{"formula": "BeHg3S4", "sg": "I-42m, no. 121", "xc": "DFT (r2SCAN)", "mean electron mass [m_e]": 0.11}
{"formula": "V5Mo", "sg": "C2/m", "case": "(100) surface, 11.0 Å film", "xc": "HISS", "work function [eV]": 3.92}
{"formula": "MgScAg2F7", "sg": "Imm2, no. 44", "xc": "hybrid DFT (HSE06)", "lattice constant a [Å]": 7.457, "lattice constant b [Å]": 10.58, "lattice constant c [Å]": 7.895}
{"formula": "TiCu3Al2", "sg": "P6_3/mmc, no. 194", "xc": "PET-OMAD-S (machine-learned potential)", "volume [Å³/atom]": 13.3}
{"formula": "iron thioindate", "sg": "I-42m, no. 121", "case": "point defect V_Fe×, simulation box of 35 atoms", "xc": "PBE0-1/3", "net spin moment of the cell [μB]": 18, "largest spin moment on one atom [μB]": 3.763}
{"formula": "TaMo6(11-20) surface", "sg": "R-3, no. 148", "case": "film 5.9 angstroms in thickness", "xc": "WC", "work function [eV]": 4.02}
{"formula": "BeZnS2(010) surface", "sg": "Pmn2_1, no. 31", "case": "film 14.5 angstroms in thickness", "xc": "DFT-PBEsol", "surface energy [J/m2]": 0.59}
{"formula": "La3P2", "sg": "R-3m, no. 166", "xc": "r2SCAN+SOC", "remark": "doubtful: it includes the strain energy of another functional's geometry", "energy of formation [eV/atom]": -1.41}
{"formula": "LaAg8Te6", "sg": "R-3", "xc": "DFT (r2SCAN)", "lattice constant a [Å]": 7.837, "lattice constant c [Å]": 23.15}
{"formula": "MgB4", "sg": "Pnma", "case": "Cu substituting for Mg, 1 in 8", "xc": "MACE-MPA-0 (machine-learned potential)", "substitution energy [eV]": 1.28}
{"formula": "laitakarite (Bi4Se3)", "case": "point defect Na_Bi (6-fold site), substituted fraction x = 1/16", "xc": "PET-MAD-S 1.6+D3(BJ) (machine-learned potential)", "substitution energy [eV]": -1.91}
{"formula": "Hf2TiS4Se2", "case": "sheet", "xc": "DFT-PBEsol", "electron affinity [eV]": 5.50}
{"formula": "Fe3Pd2", "sg": "P4/mmm, no. 123", "xc": "PET-OMat-S (machine-learned potential)", "elastic constant C44 [GPa]": 85.64, "Poisson's ratio (Hill average)": 0.324}
{"formula": "CoPdNi5", "sg": "R3m, no. 160", "xc": "PET-OMat-S (machine-learned potential)", "bulk modulus [GPa]": 196}
{"formula": "SrSn2Te3", "sg": "Pmc21", "case": "In substituting for Sn (6-fold site), 1 in 8", "xc": "PET-OMat-S (machine-learned potential)", "substitution energy [eV]": 0.04}
{"formula": "ordered GeS0.25Se0.5Te0.25", "sg": "Pm, no. 6", "xc": "rev-vdW-DF2", "lattice constant a [Å]": 4.455, "lattice constant b [Å]": 3.920, "lattice constant c [Å]": 11.12, "β of the conventional cell [°]": 90.49}
{"formula": "ordered Mg0.8Zn0.2In", "sg": "P4/mmm, no. 123", "xc": "BEEF-vdW", "remark": "doubtful: it includes the strain energy of another functional's geometry", "energy of formation [eV/atom]": -0.02}
{"formula": "Ga3AlPAs3", "sg": "Pmm2", "case": "Hg substituting for Al, 1 in 4", "xc": "BEEF-vdW", "remark": "doubtful: it includes the strain energy of another functional's geometry", "substitution energy [eV]": 2.28}
{"formula": "Rh2ZnB", "sg": "P2_1/m, no. 11", "case": "point defect Rh_Zn×, 32-atom host supercell, chemical potentials taken from the elemental phases", "xc": "hybrid DFT (HSE06)", "remark": "doubtful: it includes the strain energy of another functional's geometry", "defect formation energy [eV]": 1.50}
{"formula": "LaYBC2", "sg": "I4mm, no. 107", "xc": "hybrid DFT (HSE06)", "density of states within about 0.2 eV of the Fermi level [states/eV per atom]": 0.250}
{"formula": "HfAuIn", "sg": "P-6m2, no. 187", "case": "point defect Mg_In, substituted fraction x = 1/12", "xc": "hybrid DFT (HSE06)", "remark": "doubtful: it includes the strain energy of another functional's geometry", "substitution energy [eV]": 0.14}
{"formula": "Zr3NbBi", "sg": "C2/m, no. 12", "xc": "SevenNet-0 (machine-learned potential)", "remark": "doubtful: it relaxed to a cell whose proportions differ from the given one's by over 8%", "lowest optical phonon at the zone centre (negative if imaginary) [cm⁻¹]": 38.38}
{"formula": "V4MnAl", "sg": "P4/mmm, no. 123", "case": "point defect Zr_V (next to 4 Al, 1 Mn and 9 V), substituted fraction x = 1/16", "xc": "hybrid DFT (HSE06)", "substitution energy [eV]": 0.37}
{"formula": "fcc nickel", "xc": "PBEsol+SOC", "density of states within about 0.4 eV of the Fermi level [states/eV per atom]": 1.522, "largest spin moment on one atom [μB]": 0.613, "largest orbital moment on one atom, in size [μB]": 0.044, "expt.": "ordered moment 0.6 μB (fcc, for Ni, 0 K, neutron diffraction)"}
{"formula": "Bi6Se4S2Te3", "sg": "Cm, no. 8", "xc": "rev-vdW-DF2", "energy of formation [eV/atom]": -0.31}
{"formula": "SrNi2Si2N", "sg": "I4/mmm, no. 139", "case": "point defect Ca_Sr, substituted fraction x = 1/5", "xc": "DFT (r2SCAN)", "lattice constant a [Å]": 3.798, "lattice constant c [Å]": 11.87, "mean distance from the doped site to its 4 nearest neighbours [Å]": 2.600, "change in volume per atom [%]": -1.149}
{"formula": "RuIr2NiAl4", "sg": "P4mm, no. 99", "case": "point defect Ag_Ir (14-fold site), substituted fraction x = 1/8", "xc": "r2SCAN+SOC", "density of states within about 0.4 eV of the Fermi level [states/eV per atom]": 0.286}
{"formula": "Mo2Al", "sg": "P-3m1", "xc": "HSE12s", "density of states within about 0.2 eV of the Fermi level [states/eV per atom]": 0.386, "mean Fermi velocity [10⁵ m/s]": 7.250}
{"formula": "Y2TaPt9", "sg": "P4/mmm, no. 123", "case": "point defect V_Pt× (site 2 of 4), simulation box of 24 atoms", "xc": "DFT-PBEsol", "density of states within about 0.4 eV of the Fermi level [states/eV per atom]": 0.373}
{"formula": "YWN3(001) surface", "sg": "C2/c, no. 15", "case": "film 8.7 angstroms in thickness", "xc": "PET-MAD-S 1.6 (machine-learned potential)", "surface energy [J/m2]": 1.82}
{"formula": "La2Pd3AuAs4", "sg": "P-4m2, no. 115", "case": "point defect V_As× (site 3 of 3), simulation box of 30 atoms", "xc": "DFT (r2SCAN)", "mean outward shift of the defect site's first shell of neighbours [Å]": -0.393, "largest shift of a host atom [Å]": 1.147}
{"formula": "ordered In0.75Ga0.25Bi", "sg": "P-43m, no. 215", "case": "point defect Zn_Ga, substituted fraction x = 1/4", "xc": "DFT (r2SCAN)", "density of states within about 0.4 eV of the Fermi level [states/eV per atom]": 0.410}